First-principles data

triclinic NaW7O17(PO4)2 in P1 by r2SCAN+U → calculated SOC-corrected band gap 0.00 eV
Y7AlS5 in Cmcm by DFT-r2SCAN → minimum yttrium–sulfur bond distance d_min 2.70 Å, minimum yttrium–aluminum bond distance d_min 3.00 Å